Calculated properties

At the rev-vdW-DF2 level, CH2CHCH2 adsorbed on Si-terminated PtSi(011) (axes b < a < c) with 12.7 Pt per nm² adsorbed beforehand (slab cell with a surface area of 1.58 nm²) (remark: the surface itself rearranges; the layer rearranges into a lower form than its reference; the layer has a lower arrangement that the search missed; the layer is metastable) shows a net Bader charge on the adsorbate of 0.00 e, a work function change on adsorption of -0.47 eV and a highest harmonic wavenumber of the adsorbate of 3039 cm-1.
At the rev-vdW-DF2 level, CCO on CHC/Rh(211) at a precoverage of 3.7 CHC/nm² (slab cell with a surface area of 1.07 nm²) shows a net Bader charge on the adsorbate of -0.47 e, a work function change on adsorption of 0.30 eV and a highest harmonic wavenumber of the adsorbate of 1847 cm-1.
According to rev-vdW-DF2, SiF4 on Si-terminated tetragonal WSi2(112) in the presence of preadsorbed fluorine (9.6 × 10¹⁴ atoms/cm²) (slab cell with a surface area of 1.24 nm²) (remark: the surface itself rearranges; may include a further rebuilding of the surface) has a net Bader charge on the adsorbate of -0.01 e, a work function change on adsorption of -0.10 eV and a highest harmonic wavenumber of the adsorbate of 994 cm-1.
According to rev-vdW-DF2, SiH2I on acac-precovered (3.4 nm⁻²) Si-terminated CoSi2(111) (1.49 nm² cell, acac: acetylacetonate) (remark: the surface itself rearranges; the layer rearranges into a higher form than its reference, and a lower one may exist; the layer has a lower arrangement that the search missed) has a net Bader charge on the adsorbate of -0.24 e, a work function change on adsorption of 0.16 eV and a highest harmonic wavenumber of the adsorbate of 2147 cm-1.
According to rev-vdW-DF2, Mo(CO)2 adsorbed on Mo(110) precovered with 11.6 C per nm² (1.12 nm² cell) (remark: the surface itself rearranges; the layer rearranges into a lower form than its reference; the layer has a lower arrangement that the search missed; the search may have missed a lower arrangement of the layer; may include a further rebuilding of the surface) has a net Bader charge on the adsorbate of -1.00 e and a highest harmonic wavenumber of the adsorbate of 1555 cm-1.
According to rev-vdW-DF2, CH3CH2OH on CH2CHCHCH2/Ru(0001) at a precoverage of 2.0 CH2CHCHCH2/nm² (slab cell with a surface area of 1.02 nm²) has a net Bader charge on the adsorbate of -0.05 e, a work function change on adsorption of -0.31 eV and a highest harmonic wavenumber of the adsorbate of 3292 cm-1.
At the r²SCAN+rVV10 level, HBr/Au(111), clean surface (molecularly adsorbed at 0.86 per nm²) (remark: the real surface's reconstruction is left out) shows a net Bader charge on the adsorbate of -0.02 e and a work function change on adsorption of 0.09 eV.
At the r²SCAN+rVV10 level, PH3 on hydroxyl-covered α-Al2O3 (1-102) with μ1-OH and bridging OH densities of 4.1 and 4.1 nm⁻², respectively (molecularly adsorbed at 0.82 per nm²) shows a net Bader charge on the adsorbate of 0.02 e and a vacuum level shift on adsorption of -0.35 eV.
At the rev-vdW-DF2 level, AlH2 adsorbed on RuAl(110) exposing both Al and Ru atoms shows a net Bader charge on the adsorbate of 0.77 e, a work function change on adsorption (one adsorbate per 1.01 nm²) of 0.09 eV and a highest harmonic wavenumber of the adsorbate of 1868 cm-1.
At the r²SCAN+rVV10 level, Hf(NMe2)4 adsorbed on GaN(0001), with three F for every four top Ga atoms (coverage 0.95 per nm², intact) (remark: partly dissociated, with a bond stretched by over 18%; the slab has an unscreened polarization field; a bond of the surface opens) shows a net Bader charge on the adsorbate of 0.60 e and a vacuum level shift on adsorption of -1.39 eV.
At the rev-vdW-DF2 level, I adsorbed at the Si termination of IrSi(011) (b < a < c axis convention) in the presence of 2.5 pre-adsorbed CH2CHCH2 per nm² (slab cell with a surface area of 1.57 nm²) shows a net Bader charge on the adsorbate of -0.14 e, a work function change on adsorption of 0.01 eV and a highest harmonic wavenumber of the adsorbate of 116 cm-1.
At the rev-vdW-DF2 level, SiHCl2 adsorbed on Si-terminated C54-TiSi2(111) precovered with 3.9 (Cp) per nm² (1.82 nm² cell) (remark: the layer has a lower arrangement that the search missed) shows a net Bader charge on the adsorbate of -0.53 e, a work function change on adsorption of 0.16 eV and a highest harmonic wavenumber of the adsorbate of 2137 cm-1.
According to r²SCAN+rVV10, aniline adsorbed on α-quartz SiO2(10-10) with 7.6 vicinal silanols per nm² (coverage 0.76 per nm², intact) has a net Bader charge on the adsorbate of 0.10 e and a vacuum level shift on adsorption of -0.58 eV.
According to r²SCAN+rVV10, Hf(NMe2)4 adsorbed on amorphous Ta2O5 with 4.7 OH per nm² (molecularly adsorbed at 0.79 per nm²) (remark: one small patch, and a learned potential made the glass; the surface is metastable, as it has a lower form; at best metastable, as a reacted form is lower in r2SCAN+rVV10) has a net Bader charge on the adsorbate of 0.17 e and a vacuum level shift on adsorption of 0.02 eV.
At the rev-vdW-DF2 level, SiH3SiH2* on Co/Si-terminated CoSi(100) bearing 0.6 pre-adsorbed 1,4-diisopropyl-1,4-diazabutadiene (iPr-dad) molecules per nm² (1.56 nm² cell, iPr-dad: 1,4-diisopropyl-1,4-diazabutadiene) shows a net Bader charge on the adsorbate of -0.01 e, a work function change on adsorption of 0.15 eV and a highest harmonic wavenumber of the adsorbate of 2071 cm-1.
According to rev-vdW-DF2, Ir(100) with adsorbed cyclo-C(CH2O)CHCHCHCH has a net Bader charge on the adsorbate of -0.60 e, a work function change on adsorption (one adsorbate per 1.19 nm²) of -1.11 eV and a highest harmonic wavenumber of the adsorbate of 3057 cm-1.